DFT results

| crystal | space group | method | mean atomic volume [Å3/atom] |
|---|---|---|---|
| Gd3NdO16V4 | C222, #21 | PBE+U | 14.5 |